First-principles data

Bi₂VAsO₈ (I-4) / HSE06 / theoretical smallest direct gap: 3.659 eV / median energy of the optical transitions: 7.612 eV
KAsSeTe (R3m) / HSE06 / density: 4.601 g/cm³ / mean distance to the nearest neighbour: 2.910 Å / lattice constant a: 4.106 Å / lattice constant c: 23.77 Å / mean distance from the As site to its 6 nearest neighbours: 2.811 Å
LiGe₂ (R-3m), ε = +3% along [0001], all other strain components zero / LDA / theoretical band gap: 0.0 eV
CrTi₂SiC₄ (P3m1), in the WTi₂SiC₄ lattice / PBEsol+DMFT / largest lasting moment of a d shell in the paramagnet: 1.673 μB / largest instantaneous moment of a d shell: 2.393 μB